Calculations on Nb$_\text{Si}$ in 4H-SiC (4H polytype, quasi-cubic (k) Si site, charge -1, 2 unpaired electrons, no free-carrier scattering, 1e20 defects/cm³, averaged over directions) with HSE06 (partly with r2SCAN force constants) + T-matrix and Boltzmann transport (remark: the same calculation in r2SCAN missed its lab check on dopants that give free carriers; the defect's scattering is probably a little low; leaves out scattering by the defect's spin or reorientation; rough, as its electronic state depends on the k-points) yield a drop in κ$_{lat}$ at T = 300 K of 64 % and an increase in thermal resistivity at 300 K of 3.8 m K/kW.
Calculations on the second transition state in the aqueous cleavage of the Si-H bond of SiH2(CH3)-H (a cluster model of hydrogen-rich SiC or SiCO) by HF2⁻ (3 further explicit waters, etchant at 1 mol/L, associative path; at this point: Si-H breaks and H transfer) with B3LYP-D4/C-PCM yield a Si–H distance to the leaving group of 1.775 Å and an imaginary frequency (absolute value) of 477 cm⁻¹.
With DLPNO-CCSD(T)/CBS//B3LYP-D4 plus ωB97M-V/SMD solvation, we obtain for neutral Si–Ge bond hydrolysis in Si(GeH$_3$)(OH)$_2$–GeH$_3$ (SiGe cluster model) in water (no further explicit waters, etchant at 1 mol/L, direct path with no adduct) (remark: this method missed its lab check; ωB97M-V's barriers for Ge and SiGe are far above those from measured etch rates) a free energy of activation ΔG$_{act}$ (25 °C, max. rise from reactants or any prior minimum) of 134.0 kJ/mol and a base-10 logarithm of the per-bond Eyring rate (s⁻¹) in neat water at 25 °C of -10.7.
Calculations on BHOC(CH$_3$)(CHC(CH$_3$)(O))* → BH* + acac* on Ir(100) (acac: acetylacetonate) with rev-vdW-DF2 (remark: this method missed its lab check) yield an activation energy (E$_a$) relative to the adsorbed reactant state of 0.69 eV.
Calculations on interstitial N in rutile SnO2 in P42/mnm (in the lowest form on its migration path) with PBEsol (remark: not checked against measurements) yield a lowest principal value of the defect elastic dipole, q = +3, Fermi energy at the valence-band maximum (expansion positive) of 6.9 eV, an intermediate principal value of the elastic dipole tensor (positive = expansive) for charge state +3, Fermi level at the VBM of 14.3 eV and a largest eigenvalue of the defect force-dipole tensor at charge +3, with the Fermi level at the valence band edge (positive when the defect expands the lattice) of 17.3 eV.
Calculations on the band of the rock of GeH2 bonded to two Ge (mixed with the motion of the slab's own bonds; rock of GeH3 bonded to Ge; one mode per cell) at the reacting site after the step Ge2H6(g) → Ge2H5* + H* (at the two atoms of one dimer (bare Si and bare Ge)) on otherwise H-covered Si(001)-2×1 (2.4 nm² cell) with r2SCAN+rVV10 (remark: the product may have lower forms; less sure, as it couples to atoms that were held) yield a weight of the assigned motion in the band of 63 %.
Calculations on the third transition state (TS3) in the aqueous cleavage of the Si-Si bond of SiH(SiH$_3$)$_2$-SiH$_3$, a cluster model of silicon, by OH⁻ (6 further explicit waters, etchant at 1 mol/L, associative path; at this point: H transfer) with B3LYP-D4/C-PCM yield a silicon–silicon separation along the bond to the leaving group of 4.094 Å and an imaginary frequency (absolute value) of 899 cm⁻¹.
With HSE06-D3(BJ)//r2SCAN+rVV10, we obtain for the etch step (*NH)SiF(CH3)2 + H2O(g) → *NH2 + SiF(CH3)2(OH)(g) (H2O breaking the last Si-N back bond) on α-cristobalite SiO2(101) with 4.9 single silanols per nm² (1.63 nm² cell) (remark: r2SCAN+rVV10 missed its lab check on barriers) an activation energy from the adsorbed state of 1.23 eV, a saddle-point energy relative to the separated-reactant asymptote of 0.69 eV and a reverse barrier from the adsorbed products of 1.32 eV.
With RPBE on rescaled r2SCAN geometries, we obtain for He migration by the interstitial mechanism in NiSi2 in Fm-3m (on the way He takes a site of Si and pushes that atom out) (remark: not checked against measurements; a lower path may have been missed) a classical energy barrier to three-dimensional migration (no ZPE) of 2.94 eV and a migration energy E$_m$ for three-dimensional diffusion including r2SCAN ZPE of 2.90 eV.
With r2SCAN+rVV10//rev-vdW-DF2, we obtain for the reaction Ru(dmbd)(CO)3* → Ru(CO)3* + dmbd* on Al-terminated RuAl(100) precovered with 22.3 Ru per nm² (1.61 nm² cell, dmbd: 2,3-dimethylbutadiene) (remark: the same calculation in rev-vdW-DF2 missed its lab check on clean surfaces' barriers; the surface itself rearranges; may include the slab's own magnetism; the layer rearranges into a higher form than its reference, and a lower one may exist; the search may have missed a lower arrangement of the layer; no saddle was found on the path; it binds differently on the clean surface; the clean surface's value is doubtful) a ΔE$_{max}$ of the proposed path (covered − clean surface, gas-phase reference) of -4.47 eV.
With r2SCAN, we obtain for an O atom (bonded to 1 Ga and 2 Zn; 3.77 Å from the defect) at an O vacancy holding one H (charge -1; as H on metal; the missing O was bonded to 1 Ga and 3 Zn; nearest metals Ga at 1.8 Å, Zn at 2.1 Å, Zn at 2.2 Å, Zn at 2.8 Å and Zn at 3.2 Å) in amorphous oxide of Ga and Zn in the atomic ratio 1:2 (remark: not checked against measurements; a learned potential made the glass; metals trap two of the electrons, and in HSE06 such forms are almost never as stable as charge +1; without the cell's charged background, about 0.2 eV higher per unit of positive charge; with the core hole its sign may differ) an initial-state O 1s core-level binding energy shift relative to the O average in the defect-free film of -0.18 eV and an initial-state chemical shift of the O 1s XPS binding energy from the same atom's defect-free value of -0.10 eV.
With LC-ωPBE-D3(BJ)/SMD//B3LYP-D4, we obtain for the aqueous cleavage of the Sn-O bond of Sn(OH)3-OSn(OH)2CH3 (a cluster model of a tin-oxo resist) by F⁻ (3 further explicit waters, etchant at 1 mol/L, a path on which the metal first binds the new group) (remark: this method missed its lab check; the change with temperature is unreliable; the metal has fewer neighbors than in many solids, so may react far more easily than its film; the metal may hold too few waters; ωB97M-V's barriers on metals are below measured ones; forms with a further bridge, which can be much lower, were left out) a log10 k (Eyring, per bond, k in s⁻¹, 80 °C, 1 M etchant) of 6.5.